Simulation summary

We ran WC on Ba$_{6}$BiAgN$_{2}$ (space group No. 187) and found that its E$_{form}$ is -0.77 eV atom⁻¹. When diamond cubic Si (space group No. 227) is calculated with DFT (PBE), the speed of sound (longitudinal, polycrystalline) is 8.687 km/s, the transverse sound velocity v$_{t}$ of the polycrystalline aggregate is 5.228 km/s and the θ$_{D}$ from elastic constants is 628.8 K. In experiments on Si (Fd-3m), the longitudinal speed of sound is 8.98 km/s (cubic, 0 K), the transverse speed of sound is 5420 m/s, or 5.42 km/s (average value) and the Debye temperature is 640 K (bulk value). When BaTiSO2 (space group P4/mmm) is calculated with DFT (r2SCAN), the ρ$_{calc}$ is 5.125 g/cc, the mean NN distance is 2.290 angstrom, the avg. distance from O to its 2 NNs is 2.050 angstrom and the avg. distance from S to its 2 NNs is 2.401 angstrom. When a (11-20)-oriented surface of Cu$_{3}$AuOS (space group No. 160) (6.6 Å film) is calculated with optB88-vdW, the ionization potential (IP) is 5.48 eV. We ran DFT (PBEsol) on TiBa$_{2}$O$_{4}$ (space group No. 139) and found that its unit-cell parameter a is 3.996 angstrom and its c-axis length is 13.29 angstrom. We ran DFT (PBEsol) on the (100) surface of rutile GeO2 (space group P42/mnm) (6.6 Å film) and found that its ionization potential (IP) is 8.48 eV. When a neutral Si vacancy (site 1 of 9) in GeSi9 (space group Cm) (30-atom cell, Ge-rich) is calculated with AM05 (remark: doubtful: it includes the strain energy of another functional's geometry), the E$_{f}$ is 2.89 eV. We ran PBE0 on a (11-20)-oriented surface of SnSi$_{5}$ (space group No. 156) (4.0 Å film, hydrogen-capped) and found that its ionization potential (IP) is 5.88 eV. When a sheet of Nb3Br8 (space group R-3m) (1 layer) is calculated with DFT (PBE), the work function is 4.42 eV. We ran PET-OMat-S+D3(BJ) (machine-learned potential) on Cs$_{2}$Ge$_{2}$ICl$_{2}$Br$_{3}$ (space group No. 1) and found that its Hill-averaged shear modulus G$_{H}$ is 7.62 GPa, its polycrystalline Young's modulus (Hill) is 19.17 GPa, its max. Γ phonon freq. (computed cell) is 254.1 1/cm and its mixing energy relative to Cs$_{2}$Ge$_{2}$Cl$_{3}$Br$_{3}$ and Cs$_{2}$Ge$_{2}$I$_{3}$Br$_{3}$ in the Cm structure is 5.716 meV per atom. We ran PET-OMAD-S (machine-learned potential) on InGaSTe (space group Pmn21) and found that its Hill-averaged shear modulus G$_{H}$ is 18.46 GPa, its polycrystalline Young's modulus (Hill) is 45.63 GPa, its Hill-averaged Poisson ratio is 0.236, its speed of sound (longitudinal, polycrystalline) is 3.074 km/s, its transverse sound velocity v$_{t}$ of the polycrystalline aggregate is 1.807 km/s and its θ$_{D}$ from elastic constants is 203.2 K. When Ir$_{3}$La (space group No. 166) is calculated with DFT (r2SCAN), the E$_{form}$ is -0.60 eV atom⁻¹.